First-principles data

With HSE06, we obtain for the Sn–H complex (Sn_Hf–H_i) in monoclinic HfO2 (total spin moment of 1 μB in the -2 charge state and 0 μB in the -3 charge state) (remark: one charge is never the lowest (negative U); the pair isn't bound at some charges; the host also self-traps holes; such values missed their lab check) a FWHM at 0 K of the luminescence from hole capture by a centre of charge -3 of 0.51 eV.